MEAM (force field) run on MnFe2Co (P-6m2), (11-20) surface plane, 6.1 Å thick finished: surface energy σ = 2.10 J/m²
r2SCAN+SOC run on Ti2NbIn (Cmcm), (001) surface, 7.1 Å film (remark: doubtful: it includes the strain energy of another functional's geometry) finished: surface energy σ = 1.96 J/m²
DFT-HSE06 run on MgB2C2 (Pnnm), (001) surface, 5.5 Å film finished: surface energy σ = 2.62 J/m²
MACE-MPA-0 (machine-learned potential) run on Ti4Nb3 (I4/mmm), (110) surface plane, 6.9 Å thick finished: surface energy σ = 1.80 J/m²
DFT-PBEsol run on Ga3NPSb (Cm), (010) surface, 3.7 Å film finished: surface energy σ = 0.43 J/m²
r2SCAN+SOC run on PtAg2 (P2/m), (100) surface, 6.9 Å film (remark: doubtful: it includes the strain energy of another functional's geometry) finished: surface energy σ = 1.10 J/m²
PET-OMAD-S (machine-learned potential) run on CaMg3 (P63/mmc), (10-11) surface plane, 3.9 Å thick finished: surface energy σ = 0.68 J/m²
rev-vdW-DF2 run on Hf6In2N (P-3m1), (0001) surface plane, 10.2 Å thick (remark: doubtful: it includes the strain energy of another functional's geometry) finished: surface energy σ = 2.00 J/m²
PET-OMat-S (machine-learned potential) run on K3NbSe2Te2 (Fmm2), (110) surface plane, 16.2 Å thick finished: surface energy σ = 0.15 J/m²
DFT (LDA) run on MgVO3 (Cmcm), (110) surface plane, 14.0 Å thick (remark: doubtful: it includes the strain energy of another functional's geometry) finished: surface energy σ = 1.47 J/m²
WC run on AgBiSF2 (Cmcm), (100) surface plane, 7.6 Å thick (remark: doubtful: it includes the strain energy of another functional's geometry) finished: surface energy σ = 0.47 J/m²
PET-OMAD-S (machine-learned potential) run on CaIrPtSi2 (P4/nmm), (100) surface, 4.1 Å film finished: surface energy σ = 1.53 J/m²